Simulation summary

According to r²SCAN, Sc<sub>7</sub>Ir<sub>2</sub>S<sub>2</sub> in Imm2 has a unscreened plasma energy of free electrons of 1.37 eV, a least unscreened plasma energy over polarisations of 0.79 eV, a lowest plasmon of 10.65 eV, a sunlight absorbed by an opaque piece of 51 %, a daylight through a 10 nm film of 40 % and a width of hyperbolic range of 0.00 eV.

At the r²SCAN level, RhPtZn<sub>6</sub> in Pmm2 shows a unscreened plasma energy of free electrons of 5.93 eV, a least unscreened plasma energy over polarisations of 4.33 eV, a lowest plasmon of 14.53 eV, a plasmonic quality −ε1/ε2 at 633 nm of 0.52, a sunlight absorbed by an opaque piece of 35 % and a daylight through a 10 nm film of 28 %.

According to r²SCAN, Y<sub>2</sub>HfIr<sub>4</sub>Ga<sub>3</sub> in P-4m2 has a unscreened plasma energy of free electrons of 3.16 eV, a least unscreened plasma energy over polarisations of 2.13 eV, a lowest plasmon of 14.76 eV, a sunlight absorbed by an opaque piece of 47 %, a daylight through a 10 nm film of 28 % and a width of hyperbolic range of 0.00 eV.

At the r²SCAN level, FeNi<sub>4</sub>Pt<sub>4</sub> in I4/mmm shows a unscreened plasma energy of free electrons of 5.97 eV, a plasmonic quality −ε1/ε2 at 633 nm of 0.58, a sunlight absorbed by an opaque piece of 29 %, a daylight through a 10 nm film of 16 %, a width of hyperbolic range of 0.00 eV and a mean interband ε2 from 800 to 2500 nm of 46.

According to r²SCAN, Ca<sub>2</sub>Mg<sub>3</sub> in P4/mmm has a unscreened plasma energy of free electrons of 5.08 eV, a least unscreened plasma energy over polarisations of 4.94 eV, a lowest plasmon of 9.89 eV, a plasmonic quality −ε1/ε2 at 633 nm of 1.5, a sunlight absorbed by an opaque piece of 23 % and a daylight through a 10 nm film of 42 %.

According to r²SCAN, Sc<sub>4</sub>Ni<sub>2</sub>PdCu in R-3m has a unscreened plasma energy of free electrons of 5.07 eV, a lowest plasmon of 12.95 eV, a plasmonic quality −ε1/ε2 at 633 nm of 0.21, a sunlight absorbed by an opaque piece of 40 %, a daylight through a 10 nm film of 46 % and a width of hyperbolic range of 0.00 eV.

According to r²SCAN, VFeRhIr in I-4m2 has a unscreened plasma energy of free electrons of 4.77 eV, a least unscreened plasma energy over polarisations of 4.69 eV, a sunlight absorbed by an opaque piece of 34 %, a daylight through a 10 nm film of 9 %, a width of hyperbolic range of 0.00 eV and a mean interband ε2 from 800 to 2500 nm of 47.

According to r²SCAN+rVV10, K2TlTeS in P21/m has a unscreened plasma energy of free electrons of 2.78 eV, a least unscreened plasma energy over polarisations of 0.12 eV, a lowest plasmon of 1.84 eV, an interband onset of 1.93 eV, a width of clear window above plasmon of 0.09 eV and a sunlight absorbed by an opaque piece of 69 %.